{"formula": "monoclinic ZrO2", "sg": "P21/c", "case": "Ti on Zr's site, charge +2, spin 1, about C1 symmetry, nucleus: O with 3 Zr at 2.06 to 2.14 Å, 4.99 Å from the atom with the most spin", "xc": "DD-PBE0 on HSE06 geometries", "remark": "a lower, rearranged state exists; the sign means little, as η is near 1", "¹⁷O C_Q [MHz]": -0.90}